- Sn at the Σ11 symmetric tilt grain boundary of bcc Mo with boundary plane (332) and tilt axis [1-10], substituting for Mo 2.5 Å from the boundary plane, one solute atom per 0.93 nm²: r2SCAN meta-GGA (remark: this method missed its lab check) impurity segregation energy with respect to the substitutional position in bulk Mo (negative = attractive) -0.61 eV